DFT results

With WC, we obtain for SnInCu2 (space group Pmmn) a DOS within ~0.2 eV of EF of 0.348 states/eV per atom.
With PBEsol, we obtain for the (100) surface of Sc5SiSe4 (space group I4/m) (film 8.6 angstroms in thickness) a DOS within ~0.2 eV of EF of 0.505 states/eV per atom.
Calculations on CuMoZr2 (space group P4/mmm) with MGGAC yield a DOS within ~0.2 eV of EF of 0.858 states/eV per atom and a mean magnitude of the group velocity on the Fermi surface of 3.712 10⁵ m/s.
Calculations on the (101) surface of Ag4HfSc (space group P4/mmm) (film 13.0 angstroms in thickness) with MS1 yield a DOS within ~0.2 eV of EF of 0.762 states/eV per atom.
Calculations on the (100) surface of Ni8Mo (space group I4/mmm) (film 3.7 angstroms in thickness) with PBEsol yield a DOS within ~0.2 eV of EF of 1.615 states/eV per atom, an electron spin polarization in an energy window around EF of -58.59 % and a largest local magnetic moment (spin contribution) of 0.672 μB.
With r2SCAN, we obtain for the (001) surface of Co5Ir2 (space group C2/m) (film 16.8 angstroms in thickness) (remark: doubtful: two programs disagree under PBEsol) a DOS within ~0.2 eV of EF of 0.807 states/eV per atom.
With HSE06, we obtain for the (11-20) surface of In2Pd4ZrHf (space group P-6m2) (film 8.9 angstroms in thickness) a DOS within ~0.2 eV of EF of 0.534 states/eV per atom.
With LDA, we obtain for a 2D form of V2Hf3S10 (space group C2/m) (thickness 1 layer) a DOS within ~0.2 eV of EF of 0.394 states/eV per atom, an electron spin polarization in an energy window around EF of 81.16 % and a largest local magnetic moment (spin contribution) of 0.944 μB.
With LDA, we obtain for Ga3ZnCo4 (space group R-3m) a DOS within ~0.2 eV of EF of 0.348 states/eV per atom.
Calculations on the (100) surface of Rh2Mo (space group Pnma) (film 9.4 angstroms in thickness) with LDA yield a DOS within ~0.2 eV of EF of 1.048 states/eV per atom.
With r2SCAN, we obtain for L12 MnPt3 (space group Pm-3m) a DOS within ~0.2 eV of EF of 0.680 states/eV per atom, a mean magnitude of the group velocity on the Fermi surface of 4.900 10⁵ m/s, an electron spin polarization in an energy window around EF of 22.61 % and a largest local magnetic moment (spin contribution) of 4.006 μB. In experiments on MnPt3 (Pm-3m), the ordered moment is 3.6 μB (for Mn).
Calculations on the (10-10) surface of Sc3O (space group R-3c) (film 8.1 angstroms in thickness) with r2SCAN yield a DOS within ~0.2 eV of EF of 1.084 states/eV per atom.
With PBEsol, we obtain for a (100)-cut slab of Ni3Ge (~9 Å thick, outermost Ni replaced by Ru) a DOS within ~0.2 eV of EF of 1.190 states/eV per atom.
With HSE03, we obtain for the (010) surface of WLuO4 (space group P2/c) (film 16.4 angstroms in thickness) a DOS within ~0.2 eV of EF of 0.215 states/eV per atom.
Calculations on the (100) surface of AuIrLa3 (space group Cmcm) (film 8.3 angstroms in thickness) with HSEsol yield a DOS within ~0.2 eV of EF of 0.775 states/eV per atom.
With MS-PBEl, we obtain for a (110)-cut slab of Al5CuPtCo (thickness: approx. 8 Å) a DOS within ~0.2 eV of EF of 0.368 states/eV per atom, an electron spin polarization in an energy window around EF of -1.91 % and a largest local magnetic moment (spin contribution) of 0.888 μB.
Calculations on the (010) surface of Al2GaCa2 (space group C2/m) (film 6.7 angstroms in thickness) with LDA yield a DOS within ~0.2 eV of EF of 0.501 states/eV per atom.
Calculations on Ni7Pt3 (space group Pmm2) with HSE06 yield a DOS within ~0.2 eV of EF of 0.328 states/eV per atom, an electron spin polarization in an energy window around EF of -23.86 % and a largest local magnetic moment (spin contribution) of 1.270 μB.
Calculations on a (101)-cut slab of CrW2 (~12 Å thick ({310} of the parent cubic lattice)) with optB88-vdW yield a DOS within ~0.2 eV of EF of 0.769 states/eV per atom.
Calculations on CuRu2Ti3 (space group P4/mmm) with r²SCAN+SOC yield a DOS within ~0.2 eV of EF of 0.679 states/eV per atom.
With HSE06, we obtain for CrMnRuAs (space group F-43m) (remark: doubtful) a DOS within ~0.2 eV of EF of 0.189 states/eV per atom, an electron spin polarization in an energy window around EF of -26.32 % and a largest local magnetic moment (spin contribution) of 4.131 μB.
With r²SCAN+D3(BJ)-ATM, we obtain for the (010) surface of TaTiO4 (space group P2/c) (film 16.9 angstroms in thickness) a DOS within ~0.2 eV of EF of 0.164 states/eV per atom, an electron spin polarization in an energy window around EF of 99.77 % and a largest local magnetic moment (spin contribution) of 0.724 μB.
Calculations on the (110) surface of AlCr (space group P4/nmm) (film 12.6 angstroms in thickness) with LDA yield a DOS within ~0.2 eV of EF of 0.696 states/eV per atom.
With r2SCAN, we obtain for a (100)-cut slab of NiRu3Y4 (parent-cubic {110} orientation, thickness of about 7 Å, with replacement of the outermost nickel by palladium) a DOS within ~0.2 eV of EF of 0.911 states/eV per atom.